Calculated properties

When an H atom (neighbours Zn at 1.64 Å (which has 3 O), In at 2.08 Å (6 O); nearest O at 2.41 and 2.65 Å) at an O vacancy holding one H (charge -1; as H on metal; the missing O was bonded to 2 In, 1 Ga and 1 Zn; nearest metals In at 1.6 Å, In at 2.0 Å, Zn at 2.2 Å, Ga at 3.3 Å and Ga at 3.4 Å) in amorphous-phase InGaZnO$_{4}$ is calculated with HSE06 on r²SCAN geometries (remark: such values missed their lab check, which had only other elements; a learned potential made the glass; metals trap two of the electrons, and in HSE06 such forms are almost never as stable as charge +1), the ²H C_Q is 0.073 MHz and the electric field gradient asymmetry parameter is 0.06.